| Formula | Space group | System | Functional | Remark | Result |
|---|---|---|---|---|---|
| Fe$_{7}$Pt$_{6}$Pd | P4/mmm | substitutional Ru on the Fe site (site 1 of 4), with 14.3% ruthenium | LDA | - | near-Fermi-level density of states (DOS, window half-width ≈ 0.4 eV) 0.944 states/eV per atom; degree of spin polarisation around E$_{F}$ -25.88 %; net spin magnetic moment per cell 18.79 μ_B; maximum spin magnetic moment on a single atom 2.878 μ_B |
| ZrSe$_{3}$ | P2$_{1}$/m | substitutional Ni on the Se site (site 2 of 3), 1 in every 24 substituted | rVV10 | - | near-Fermi-level density of states (DOS, window half-width ≈ 0.4 eV) 0.205 states/eV per atom |
| ordered Zr$_{0.75}$Ti$_{0.25}$Se$_{0.25}$Te$_{1.75}$ | P3m1 | neutral Zr vacancy defect (site 3 of 3), calculated in a cell of 36 atoms | HISS | - | near-Fermi-level density of states (DOS, window half-width ≈ 0.4 eV) 0.196 states/eV per atom |
| Ti$_{3}$NbMn$_{4}$ | Pmmm | substitutional Cd on the Mn site (next to 4 Nb and 4 Ti), with 25% cadmium | r2SCAN | doubtful: the average over energy may be far from the value at the Fermi level itself, and can even change the other way | near-Fermi-level density of states (DOS, window half-width ≈ 0.4 eV) 0.761 states/eV per atom |